{"compound": "MoRuIrO6", "space_group": "P3m1", "system": "neutral Ru vacancy, 36-atom cell, from the pure elements", "method": "DFT (PBEsol)", "formation energy [eV]": 0.9}
{"compound": "ZrIrPt₂", "space_group": "P4/mmm", "system": "neutral Zr-site vacancy, 32-atom cell, from the pure elements", "method": "DFT (r2SCAN)", "formation energy [eV]": 5.4}
{"compound": "LaNbO₄", "space_group": "P2₁", "system": "neutral O-site vacancy (site 1 of 4), 24-atom cell, from the pure elements", "method": "DFT (r2SCAN)", "formation energy [eV]": 5.9}
{"compound": "Mg14CrGa", "space_group": "P-6m2", "system": "neutral Mg vacancy (next to 2 Ga and 10 Mg), 32-atom cell, from the pure elements", "method": "DFT-LDA", "remark": "doubtful: it includes the strain energy of another functional's geometry", "formation energy [eV]": 0.9}
{"compound": "RuNiCu₈Al₂", "space_group": "P3m1", "system": "neutral Al-site vacancy (next to 8 Cu), 36-atom cell, from the pure elements", "method": "vdW-DF-cx", "remark": "doubtful: it includes the strain energy of another functional's geometry", "formation energy [eV]": 1.4}
{"compound": "InGa5Sb6", "space_group": "P1", "system": "neutral Sb vacancy (site 2 of 6), 24-atom cell, from the pure elements", "method": "MS-B86bl", "remark": "doubtful: it includes the strain energy of another functional's geometry", "formation energy [eV]": 2.0}
{"compound": "Ca2YAl9", "space_group": "R-3m", "system": "neutral Al vacancy (site 1 of 3), 48-atom cell, from the pure elements", "method": "MS0", "remark": "doubtful: it includes the strain energy of another functional's geometry", "formation energy [eV]": 1.4}
{"compound": "Ba₂ScPd₄Sb₃", "space_group": "P4̄m2", "system": "neutral Sb-site vacancy (4-fold site), 30-atom cell, from the pure elements", "method": "MACE-MPA-0 (machine-learned potential)", "formation energy [eV]": 3.4}
{"compound": "Sn₃Ge₂SiN₈", "space_group": "R3m", "system": "neutral N-site vacancy (site 4 of 4), 56-atom cell, from the pure elements", "method": "GAM", "remark": "doubtful: it includes the strain energy of another functional's geometry", "formation energy [eV]": 0.8}
{"compound": "Hg₂Zn₄SeTe₅", "space_group": "Cm", "system": "neutral Te antisite on the Hg site (next to 2 Se and 2 Te), 36-atom cell, from the pure elements", "method": "TM", "remark": "doubtful: it includes the strain energy of another functional's geometry", "formation energy [eV]": 1.3}
{"compound": "Pd₂CuSn", "space_group": "P4/mmm", "system": "neutral Sn antisite on the Cu site, 32-atom cell, from the pure elements", "method": "hybrid DFT (HSE06)", "remark": "doubtful: it includes the strain energy of another functional's geometry", "formation energy [eV]": 0.8}
{"compound": "TiNi₂Si₂", "space_group": "I4/mmm", "system": "neutral interstitial C atom, 25-atom cell, from the pure elements", "method": "DFT-LDA", "remark": "doubtful: it includes the strain energy of another functional's geometry", "formation energy [eV]": 1.7}